formula; theory; remark; activation energy relative to the separately adsorbed reactants [eV]
adsorbed HI + adsorbed Cl → adsorbed HCl + adsorbed I over Mo(110); rev-vdW-DF2; this method missed its lab check; 0.21